| compound | space group | method | calculated min. direct gap [eV] |
|---|---|---|---|
| SrCaNb2O7 | Cmcm | r2SCAN | 2.79 |